DFT results

crystal & symmetry & method & formation energy from the elements [eV atom⁻¹] \\
\hline
CuZrMgSc & #99 & r2SCAN & -0.06 \\
NaScIn2F6 & R3m & r2SCAN & -3.01 \\
In2ErKI6 & #146 & r2SCAN+rVV10 & -1.14 \\
HfTaVO6 & P42nm & r2SCAN+U & -3.25 \\